Crystal; Symmetry; Case; Functional; Result
SiO₂; Cm, No. 8; nitrogen atom occupying an oxygen lattice site (N_{O}); the study of a defect (r²SCAN, along one configuration coordinate); "defect's Huang-Rhys factor 11.6; room-temperature width of the acceptor's emission band 0.828 eV"
thortveitite (Sc2Si2O7); C2/m; -; r²SCAN+rVV10; mean electron effective mass 2.12 m_e